Simulation summary

* ferroelectric t-KNbO3(001) (P4mm) between (001)-oriented silver plates with no voltage across them, 17 cation planes thick, ending in NbO2, fcc Ag strained to fit the film, abrupt single-domain model, polarity named as it started: spin-polarized r2SCAN+rVV10 on geometries relaxed without spin (remark: the same calculation in HSE06 missed its lab check; the film lost most of its polarization as it relaxed; sensitive to the k-mesh; carriers spilled into the film in r2SCAN+rVV10, so barriers and fields reflect a pinned band edge, not the interface; rough, as the potential in the film isn't linear) Φn (P pointing away from the interface) -0.47 eV, n-type SBH (polarization into the interface) -0.42 eV, p-type SBH (polarization away from the interface) 2.41 eV, hole barrier Φh at the interface with positive bound polarization charge 2.37 eV
* short-circuited ZrB2(0001)/AlN(0001)/ZrB2(0001) capacitor with a wurtzite film and B-terminated electrodes, tFE = 8 cation layers, ZrB2 (AlB2 type) strained to match the FE, single domain, abrupt metal/FE interfaces: r2SCAN+rVV10 (remark: the same calculation in HSE06 missed its lab check) Φn (P pointing away from the interface) 2.10 eV, n-type SBH (polarization into the interface) 3.50 eV, p-type SBH (polarization away from the interface) 2.87 eV, hole barrier Φh at the interface with positive bound polarization charge 1.47 eV
* wurtzite-type ZnO(0001) capacitor with O-terminated RuO2(101) electrodes at zero bias, 8 cation planes thick, rutile RuO2 strained to fit the film, abrupt single-domain model: PBEsol on r2SCAN+rVV10 geometries (remark: the same calculation in HSE06 missed its lab check; carriers spilled into the film in r2SCAN+rVV10, so barriers and fields reflect a pinned band edge, not the interface) Φn (P pointing away from the interface) 0.47 eV, n-type SBH (polarization into the interface) -0.59 eV, p-type SBH (polarization away from the interface) 0.24 eV, hole barrier Φh at the interface with positive bound polarization charge 1.31 eV
* a shorted capacitor of wurtzite Al0.67Sc0.33N (0001) between Al(111) electrodes, 8 cation planes thick, ordered alloy with zigzag chains of the rarer cation, fcc Al strained to fit the film, abrupt single-domain model, with 1/3 F added for each outermost cation at its top interface, polarized away from the top interface: r2SCAN+rVV10 (remark: the same calculation in HSE06 missed its lab check; an electrode reconstructed) Φn (P pointing away from the interface) 1.70 eV, n-type SBH (polarization into the interface) 1.02 eV, p-type SBH (polarization away from the interface) 1.42 eV, hole barrier Φh at the interface with positive bound polarization charge 2.11 eV
* MFM capacitor at 0 V (ferroelectric: Pca21 HfO2 (111), both electrodes: N-terminated VN (111)), 6 cation layers, rock-salt VN strained to match the film, abrupt interfaces, single domain, polarization referenced to cubic fluorite: spin-polarized r2SCAN+rVV10 on geometries relaxed without spin (remark: the same calculation in HSE06 missed its lab check; the electrode is strained by up to 7.3%; an electrode reconstructed; sensitive to the k-mesh; sensitive to spin) Φn (P pointing away from the interface) 1.72 eV, n-type SBH (polarization into the interface) 1.85 eV, p-type SBH (polarization away from the interface) 3.24 eV, hole barrier Φh at the interface with positive bound polarization charge 3.11 eV
* (001)-oriented polar orthorhombic Hf0.5Zr0.5O2 (space group Pca2_1) between short-circuited (110)-oriented tungsten electrodes, 8 cation layers thick, ordered alloy, bcc W strained to match the film, abrupt interfaces, single domain, polarization relative to cubic fluorite, 1/2 extra H per outermost cation at the top interface, P pointing away from that interface: TASK on r2SCAN+rVV10 geometries (remark: the same calculation in HSE06 missed its lab check) Φn (P pointing away from the interface) 2.18 eV, n-type SBH (polarization into the interface) 2.28 eV, p-type SBH (polarization away from the interface) 3.16 eV, hole barrier Φh at the interface with positive bound polarization charge 3.07 eV
* wurtzite AlN(0001) film sandwiched between two Pd(111) electrodes under short-circuit boundary conditions, ferroelectric: 8 cation layers, single domain, electrodes: FCC Pd strained to the ferroelectric, interfaces: abrupt: self-consistent HSE06 on r2SCAN+rVV10 geometries (remark: the same calculation in HSE06 missed its lab check; a hybrid is unreliable in the metal) Φn (P pointing away from the interface) 3.94 eV, n-type SBH (polarization into the interface) 3.50 eV, p-type SBH (polarization away from the interface) 1.72 eV, hole barrier Φh at the interface with positive bound polarization charge 2.16 eV
* short-circuited metal-ferroelectric-metal capacitor of P4mm BaTiO3(001) with RuO2-terminated SrRuO3(001) as the metal, 17 cation planes thick, ending in BaO, cubic perovskite SrRuO3 strained to fit the film, abrupt single-domain model, with La in place of all the outermost cations at its top interface, polarized away from the top interface: TASK on r2SCAN+rVV10 geometries (remark: the same calculation in HSE06 missed its lab check; sensitive to spin; a band edge is near the Fermi level in r2SCAN+rVV10, so carriers may spill into the film) Φn (P pointing away from the interface) 0.52 eV, n-type SBH (polarization into the interface) 0.26 eV, p-type SBH (polarization away from the interface) 2.10 eV, hole barrier Φh at the interface with positive bound polarization charge 2.36 eV
* wurtzite-type Al0.67Sc0.33N(0001) capacitor with Ti-terminated TiC(111) electrodes at zero bias, 8 cation layers, ordered alloy whose minority cations form zigzag chains, rocksalt TiC pseudomorphic to the film, single ferroelectric domain, abrupt junctions: PBEsol in Quantum ESPRESSO on r2SCAN+rVV10 geometries (remark: the same calculation in HSE06 missed its lab check; the electrode is strained by up to 7.1%; a band edge is near the Fermi level in r2SCAN+rVV10, so carriers may spill into the film) Φn (P pointing away from the interface) 0.49 eV, n-type SBH (polarization into the interface) 0.12 eV, p-type SBH (polarization away from the interface) 2.25 eV, hole barrier Φh at the interface with positive bound polarization charge 2.62 eV
* (001)-oriented polar orthorhombic Hf0.5Zr0.5O2 (space group Pca2_1) between short-circuited (110)-oriented molybdenum electrodes, 8 cation planes thick, ordered alloy, bcc Mo strained to fit the film, abrupt single-domain model, polarization counted from cubic fluorite, with 1/2 O added and 1/2 H added for each outermost cation at its top interface, polarized away from the top interface: PBEsol with a finer k-mesh on r2SCAN+rVV10 geometries (remark: the same calculation in HSE06 missed its lab check) Φn (P pointing away from the interface) 1.53 eV, n-type SBH (polarization into the interface) 1.21 eV, p-type SBH (polarization away from the interface) 2.49 eV, hole barrier Φh at the interface with positive bound polarization charge 2.82 eV
* (001)-oriented polar orthorhombic Hf0.5Zr0.5O2 (space group Pca2_1) between short-circuited (111)-oriented gold electrodes, film thickness 8 cation planes, chemically ordered alloy, face-centered cubic gold strained in-plane to match the film, atomically sharp interfaces, single-domain state, P measured from cubic fluorite: r2SCAN+rVV10 (remark: the same calculation in HSE06 missed its lab check; an electrode reconstructed) Φn (P pointing away from the interface) 2.88 eV, n-type SBH (polarization into the interface) 2.86 eV, p-type SBH (polarization away from the interface) 1.79 eV, hole barrier Φh at the interface with positive bound polarization charge 1.81 eV
* MFM capacitor at 0 V (ferroelectric: Pca21 Hf0.5Zr0.5O2 (001), both electrodes: Si-terminated CoSi2 (001)), film: 6 cation layers of ordered alloy, electrodes: fluorite-type CoSi2 strained to film, model: abrupt and single-domain, polarization reference: cubic fluorite: HSE06 band edges on the r2SCAN+rVV10 line-up (remark: this method missed its lab check; the electrode is strained by up to 5.1%; the film is so thin that its interfaces distort its middle) Φn (P pointing away from the interface) 1.97 eV, n-type SBH (polarization into the interface) 1.88 eV, p-type SBH (polarization away from the interface) 3.84 eV, hole barrier Φh at the interface with positive bound polarization charge 3.93 eV
* wurtzite-type GaN(0001) capacitor with O-terminated IrO2(101) electrodes at zero bias, 8 cation layers, rutile IrO2 strained to match the film, single-domain state: r2SCAN+rVV10 (remark: the same calculation in HSE06 missed its lab check; the electrode is strained by up to 5.6%; an interface reacted; in GaN, electron barriers came out too high and hole barriers too low) Φn (P pointing away from the interface) 0.82 eV, n-type SBH (polarization into the interface) 1.45 eV, p-type SBH (polarization away from the interface) 1.51 eV, hole barrier Φh at the interface with positive bound polarization charge 0.87 eV
* RuAl(001)/BaTiO3(001)/RuAl(001) capacitor (P4mm film, Ru-terminated electrodes) under short-circuit boundary conditions, 16 cation planes thick, ending in TiO2 below and BaO above, CsCl-type RuAl strained to fit the film, abrupt single-domain model, polarized toward the top interface: PBEsol with a finer k-mesh on r2SCAN+rVV10 geometries (remark: the same calculation in HSE06 missed its lab check; the electrode is strained by up to 5.9%; carriers spilled into the film in r2SCAN+rVV10, so barriers and fields reflect a pinned band edge, not the interface) Φn (P pointing away from the interface) 0.42 eV, n-type SBH (polarization into the interface) -0.09 eV, p-type SBH (polarization away from the interface) 1.38 eV, hole barrier Φh at the interface with positive bound polarization charge 1.90 eV
* a shorted capacitor of tetragonal (P4mm) PbTiO3 (001) between Pt(001) electrodes, 17 cation planes thick, ending in TiO2, at -2% biaxial strain, fcc Pt strained to fit the film, abrupt single-domain model: TASK on r2SCAN+rVV10 geometries (remark: the same calculation in HSE06 missed its lab check) Φn (P pointing away from the interface) 1.50 eV, n-type SBH (polarization into the interface) 1.66 eV, p-type SBH (polarization away from the interface) 1.11 eV, hole barrier Φh at the interface with positive bound polarization charge 0.95 eV
* a shorted capacitor of wurtzite AlN (0001) between Ti-ended TiN(111) electrodes, 8 cation planes thick, rock-salt TiN strained to fit the film, abrupt single-domain model: PBEsol in Quantum ESPRESSO on r2SCAN+rVV10 geometries (remark: the same calculation in HSE06 missed its lab check; sensitive to spin) Φn (P pointing away from the interface) 1.80 eV, n-type SBH (polarization into the interface) 2.08 eV, p-type SBH (polarization away from the interface) 2.42 eV, hole barrier Φh at the interface with positive bound polarization charge 2.13 eV
* a shorted capacitor of wurtzite AlN (0001) between V-ended VN(111) electrodes, 8 cation planes thick, rock-salt VN strained to fit the film, abrupt single-domain model: r2SCAN+rVV10 (remark: the same calculation in HSE06 missed its lab check; the electrode is strained by up to 5.6%; an electrode reconstructed) Φn (P pointing away from the interface) 1.62 eV, n-type SBH (polarization into the interface) 2.99 eV, p-type SBH (polarization away from the interface) 3.34 eV, hole barrier Φh at the interface with positive bound polarization charge 1.98 eV
* (111)-oriented polar orthorhombic Hf0.5Zr0.5O2 (space group Pca2_1) between short-circuited (0001)-oriented ruthenium electrodes, 6 cation planes thick, ordered alloy, hcp Ru strained to fit the film, abrupt single-domain model, polarization counted from cubic fluorite, with Al in place of all the outermost cations and 1/2 O removed for each outermost cation at its top interface, polarized away from the top interface: LDA on r2SCAN+rVV10 geometries (remark: the same calculation in HSE06 missed its lab check) Φn (P pointing away from the interface) 1.60 eV, n-type SBH (polarization into the interface) 1.64 eV, p-type SBH (polarization away from the interface) 2.34 eV, hole barrier Φh at the interface with positive bound polarization charge 2.30 eV
* wurtzite-type GaN(0001) capacitor with N-terminated HfN(111) electrodes at zero bias, film: 8 cation layers, single domain, electrodes: cubic (B1) HfN strained to film, interfaces: abrupt: PBEsol with a finer k-mesh on r2SCAN+rVV10 geometries (remark: the same calculation in HSE06 missed its lab check; an electrode reconstructed; sensitive to the k-mesh; a band edge is near the Fermi level in r2SCAN+rVV10, so carriers may spill into the film; in GaN, electron barriers came out too high and hole barriers too low) Φn (P pointing away from the interface) -0.16 eV, n-type SBH (polarization into the interface) 0.25 eV, p-type SBH (polarization away from the interface) 2.06 eV, hole barrier Φh at the interface with positive bound polarization charge 1.65 eV
* ferroelectric t-BaTiO3(001) (P4mm) between (001)-oriented platinum plates with no voltage across them, 21 cation planes thick, ending in BaO, fcc Pt strained to fit the film, abrupt single-domain model: RPBE on r2SCAN+rVV10 geometries (remark: the same calculation in HSE06 missed its lab check) Φn (P pointing away from the interface) 0.51 eV, n-type SBH (polarization into the interface) 0.92 eV, p-type SBH (polarization away from the interface) 1.40 eV, hole barrier Φh at the interface with positive bound polarization charge 1.00 eV
* short-circuited TiN(111)/Hf0.5Zr0.5O2(001)/TiN(111) capacitor with a polar Pca2_1 film and Ti-terminated electrodes, 8 cation planes thick, ordered alloy, rock-salt TiN strained to fit the film, abrupt single-domain model, polarization counted from cubic fluorite, with 1/2 O removed for each outermost cation at its top interface, polarized away from the top interface: RPBE on r2SCAN+rVV10 geometries (remark: the same calculation in HSE06 missed its lab check; the film became distorted at an interface) Φn (P pointing away from the interface) 0.91 eV, n-type SBH (polarization into the interface) 0.45 eV, p-type SBH (polarization away from the interface) 3.22 eV, hole barrier Φh at the interface with positive bound polarization charge 3.68 eV
* (001)-oriented polar orthorhombic ZrO2 (space group Pca2_1) between short-circuited (0001)-oriented zirconium electrodes, 8 cation layers thick, hcp Zr strained to match the film, abrupt interfaces, single domain, polarization relative to cubic fluorite: HSE06 band edges on the r2SCAN+rVV10 line-up (remark: this method missed its lab check; the electrode is strained by up to 6.2%; an electrode reconstructed) Φn (P pointing away from the interface) 0.98 eV, n-type SBH (polarization into the interface) 1.16 eV, p-type SBH (polarization away from the interface) 4.52 eV, hole barrier Φh at the interface with positive bound polarization charge 4.35 eV
* a shorted capacitor of wurtzite AlN (0001) between Ag(110) electrodes, 8 cation planes thick, fcc Ag strained to fit the film, abrupt single-domain model: r2SCAN+rVV10 (remark: the same calculation in HSE06 missed its lab check; the electrode is strained by up to 7.0%; an electrode reconstructed) Φn (P pointing away from the interface) 3.97 eV, n-type SBH (polarization into the interface) 2.55 eV, p-type SBH (polarization away from the interface) 0.92 eV, hole barrier Φh at the interface with positive bound polarization charge 2.34 eV
* short-circuited metal-ferroelectric-metal capacitor of P4mm PbTiO3(001) with SrO-terminated SrRuO3(001) as the metal, thickness 17 cation planes, terminated by TiO2, in-plane biaxial strain -2%, SrRuO3 in the cubic perovskite structure strained to match the ferroelectric, abrupt junctions, single-domain state: TASK on r2SCAN+rVV10 geometries (remark: the same calculation in HSE06 missed its lab check; sensitive to spin; carriers spilled into the film in r2SCAN+rVV10, so barriers and fields reflect a pinned band edge, not the interface) Φn (P pointing away from the interface) 2.15 eV, n-type SBH (polarization into the interface) -0.49 eV, p-type SBH (polarization away from the interface) 0.34 eV, hole barrier Φh at the interface with positive bound polarization charge 2.97 eV
* a shorted capacitor of wurtzite AlN (0001) between O-ended IrO2(101) electrodes, 8 cation planes thick, rutile IrO2 strained to fit the film, single domain: RPBE on r2SCAN+rVV10 geometries (remark: the same calculation in HSE06 missed its lab check; an electrode reconstructed; an interface reacted) Φn (P pointing away from the interface) 2.94 eV, n-type SBH (polarization into the interface) 2.59 eV, p-type SBH (polarization away from the interface) 1.39 eV, hole barrier Φh at the interface with positive bound polarization charge 1.73 eV
* wurtzite-type Al0.67Sc0.33N(0001) capacitor with Rh-terminated RhAl(001) electrodes at zero bias, 8-cation-layer monodomain film, minority cations ordered in zigzag chains, sharp interfaces, CsCl-structure RhAl electrodes strained to the film lattice: LDA on r2SCAN+rVV10 geometries (remark: the same calculation in HSE06 missed its lab check; the electrode is strained by up to 5.3%) Φn (P pointing away from the interface) 1.52 eV, n-type SBH (polarization into the interface) 0.66 eV, p-type SBH (polarization away from the interface) 1.00 eV, hole barrier Φh at the interface with positive bound polarization charge 1.85 eV
* a shorted capacitor of wurtzite AlN (0001) between Si-ended NiSi2(001) electrodes, 8 cation planes thick, fluorite-type NiSi2 strained to fit the film, abrupt single-domain model: r2SCAN+rVV10 (remark: the same calculation in HSE06 missed its lab check; an electrode reconstructed) Φn (P pointing away from the interface) 1.54 eV, n-type SBH (polarization into the interface) 2.29 eV, p-type SBH (polarization away from the interface) 3.41 eV, hole barrier Φh at the interface with positive bound polarization charge 2.66 eV
* wurtzite AlN(0001) film sandwiched between two Cu(001) electrodes under short-circuit boundary conditions, ferroelectric: 8 cation layers, single domain, electrodes: FCC Cu strained to the ferroelectric, interfaces: abrupt: r2SCAN+rVV10 (remark: the same calculation in HSE06 missed its lab check; the electrode is strained by up to 6.4%) Φn (P pointing away from the interface) 3.50 eV, n-type SBH (polarization into the interface) 2.63 eV, p-type SBH (polarization away from the interface) 1.40 eV, hole barrier Φh at the interface with positive bound polarization charge 2.27 eV
* a shorted capacitor of tetragonal (P4mm) KNbO3 (001) between RuO2-ended SrRuO3(001) electrodes, 17 cation planes thick, ending in KO, cubic perovskite SrRuO3 strained to fit the film, abrupt single-domain model: PBEsol with a finer k-mesh on r2SCAN+rVV10 geometries (remark: the same calculation in HSE06 missed its lab check; sensitive to spin; a band edge may be pinned at the Fermi level) Φn (P pointing away from the interface) 0.88 eV, n-type SBH (polarization into the interface) 0.08 eV, p-type SBH (polarization away from the interface) 0.66 eV, hole barrier Φh at the interface with positive bound polarization charge 1.46 eV
* a shorted capacitor of tetragonal (P4mm) KNbO3 (001) between Ir(001) electrodes, 17 cation planes thick, ending in NbO2, fcc Ir strained to fit the film, abrupt single-domain model: PBEsol on r2SCAN+rVV10 geometries (remark: the same calculation in HSE06 missed its lab check; sensitive to the k-mesh; carriers spilled into the film in r2SCAN+rVV10, so barriers and fields reflect a pinned band edge, not the interface) Φn (P pointing away from the interface) 0.12 eV, n-type SBH (polarization into the interface) -0.53 eV, p-type SBH (polarization away from the interface) 1.42 eV, hole barrier Φh at the interface with positive bound polarization charge 2.07 eV
* ferroelectric orthorhombic (Pca2_1) HfO2 (001) film sandwiched between short-circuited SrO-terminated SrVO3(001) electrodes, 8 cation planes thick, cubic perovskite SrVO3 strained to fit the film, abrupt single-domain model, polarization counted from cubic fluorite: LDA on r2SCAN+rVV10 geometries (remark: the same calculation in HSE06 missed its lab check; the electrode is strained by up to 7.2%; sensitive to spin) Φn (P pointing away from the interface) 1.75 eV, n-type SBH (polarization into the interface) 2.24 eV, p-type SBH (polarization away from the interface) 2.62 eV, hole barrier Φh at the interface with positive bound polarization charge 2.12 eV
* short-circuited metal-ferroelectric-metal capacitor of P4mm PbZr0.5Ti0.5O3(001) with SrO-terminated SrNbO3(001) as the metal, 17 cation planes thick, ending in (Zr,Ti)O2, ordered alloy, cubic perovskite SrNbO3 strained to fit the film, abrupt single-domain model: RPBE on r2SCAN+rVV10 geometries (remark: the same calculation in HSE06 missed its lab check; sensitive to the k-mesh; carriers spilled into the film in r2SCAN+rVV10, so barriers and fields reflect a pinned band edge, not the interface) Φn (P pointing away from the interface) 0.36 eV, n-type SBH (polarization into the interface) -0.44 eV, p-type SBH (polarization away from the interface) 2.14 eV, hole barrier Φh at the interface with positive bound polarization charge 2.94 eV